Computed values

Task: estimate the r²SCAN result for the (101) surface of Ru2Co2CuAl5 (P4/mmm) (11.6 Å film).
Answer: calculated band gap E<sub>g</sub> 0.00 eV